formula  system  method  remark  work function of the uncoated surface [eV]
clean aluminum (111) surface  ordered monolayer of the thiol C11H24OS (R-SH → RS* + ½ H2, R = 11-hydroxyundecyl), Γ = 4.84 molecules nm⁻², 1/cell  BEEF-vdW on rev-vdW-DF2 geometries  not checked against measurements  4.32
clean platinum (111) surface  ordered monolayer of the sulfonic acid C8H18O3S (R-SO3H → RSO3* + ½ H2, R = octyl), Γ = 4.28 molecules nm⁻², 2/cell  r²SCAN+rVV10 on rev-vdW-DF2 geometries  not checked against measurements  5.84